Simulation summary

CaFeB4 (space group No. 65); r2SCAN meta-GGA; nearest neighbours (B–B) 1.69 Å; nearest neighbours (Fe–B) 2.21 Å; nearest neighbours (Ca–B) 2.58 Å
Na4IrSbO6 (space group No. 5); r2SCAN meta-GGA; nearest neighbours (Sb–O) 2.03 Å; nearest neighbours (Ir–O) 2.10 Å; nearest neighbours (Na–O) 2.27 Å
MgFeRuP2 (space group No. 119); r2SCAN meta-GGA; nearest neighbours (P–P) 2.25 Å; nearest neighbours (Fe–P) 2.27 Å; nearest neighbours (Ru–P) 2.27 Å; nearest neighbours (Mg–P) 2.99 Å
Ti4Mn3Rh (space group Pmmm); r2SCAN meta-GGA; nearest neighbours (Ti–Mn) 2.53 Å; nearest neighbours (Ti–Rh) 2.63 Å
LiTaCoGa (space group No. 216); r2SCAN meta-GGA; nearest neighbours (Li–Ga) 2.54 Å; nearest neighbours (Li–Ta) 2.54 Å; nearest neighbours (Ta–Co) 2.54 Å
Rb6ZrF12 (space group No. 148); r2SCAN meta-GGA; nearest neighbours (Zr–F) 2.02 Å; nearest neighbours (F–F) 2.38 Å; nearest neighbours (Rb–F) 2.73 Å
Zr2Pd2In (space group No. 127); r2SCAN meta-GGA; nearest neighbours (Pd–Pd) 2.74 Å; nearest neighbours (Zr–Pd) 2.74 Å; nearest neighbours (Pd–In) 2.96 Å
Na3I2Br (space group No. 139); r2SCAN+rVV10; nearest neighbours (Na–Br) 2.96 Å; nearest neighbours (Na–I) 3.11 Å
LiY4Se5 (space group No. 87); r2SCAN meta-GGA; nearest neighbours (Li–Se) 2.79 Å; nearest neighbours (Y–Se) 2.84 Å
NaCuCl4 (space group No. 14); r2SCAN+rVV10; nearest neighbours (Cu–Cl) 2.17 Å; nearest neighbours (Na–Cl) 2.73 Å
C14H17NO3 (space group P-1); r2SCAN+rVV10; nearest neighbours (H–N) 1.01 Å; nearest neighbours (H–O) 1.01 Å; nearest neighbours (C–H) 1.08 Å; nearest neighbours (C–O) 1.23 Å; nearest neighbours (C–C) 1.34 Å
La2YBi3 (space group Immm); r2SCAN+rVV10; nearest neighbours (Y–Bi) 3.19 Å; nearest neighbours (La–Bi) 3.27 Å